Calculated properties

| Compound | Symmetry | Functional | Result |
|---|---|---|---|
| CaNi2Zn10 | Fmmm, No. 69 | r2SCAN | average Bader charge of Ca 1.36 e; average Bader charge of Ni -0.39 e; average Bader charge of Zn -0.06 e |
| K2YPaSe4 | P2/m, No. 10 | r2SCAN+rVV10 | average Bader charge of K 0.79 e; average Bader charge of Y 1.94 e; average Bader charge of Pa 1.91 e; average Bader charge of Se -1.36 e |
| C6H8Cl2N2O2Zn | Pc, No. 7 | r2SCAN+rVV10 | average Bader charge of N -1.34 e; average Bader charge of H 0.13 e; average Bader charge of Zn 1.27 e; average Bader charge of C 0.71 e; average Bader charge of O -1.27 e; average Bader charge of Cl -0.69 e |
| Ru5Pt | P-62m, No. 189 | r2SCAN | average Bader charge of Ru 0.11 e; average Bader charge of Pt -0.54 e |
| YPd2Si | Pnma, No. 62 | r2SCAN | average Bader charge of Y 1.77 e; average Bader charge of Pd -0.90 e; average Bader charge of Si 0.03 e |
| Gd2O2BrCl | P4mm | r2SCAN+rVV10 | average Bader charge of Gd 2.12 e; average Bader charge of O -1.35 e; average Bader charge of Br -0.75 e; average Bader charge of Cl -0.80 e |
| Ba3Bi2(PO4)4 | C2/c, No. 15 | r2SCAN | average Bader charge of Ba 1.71 e; average Bader charge of Bi 2.05 e; average Bader charge of P 3.85 e; average Bader charge of O -1.54 e |
| K4SnGeSe6 | P1, No. 1 | r2SCAN+rVV10 | average Bader charge of K 0.82 e; average Bader charge of Sn 1.25 e; average Bader charge of Ge 1.03 e; average Bader charge of Se -0.93 e |
| ZrVTe4 | P2/m, No. 10 | r2SCAN+rVV10 | average Bader charge of Zr 1.70 e; average Bader charge of V 1.16 e; average Bader charge of Te -0.72 e |
| Sr2Pd3AgSb4 | P-4m2, No. 115 | r2SCAN | average Bader charge of Sr 1.45 e; average Bader charge of Pd -0.68 e; average Bader charge of Ag -0.22 e; average Bader charge of Sb -0.16 e |
| LuCuSb2 | P4/nmm, No. 129 | r2SCAN | average Bader charge of Lu 1.65 e; average Bader charge of Cu -0.11 e; average Bader charge of Sb -0.77 e |
| Tl3NpTi2Te6 | C2/m | r2SCAN+rVV10 | average Bader charge of Tl 0.48 e; average Bader charge of Np 1.61 e; average Bader charge of Ti 1.45 e; average Bader charge of Te -0.99 e |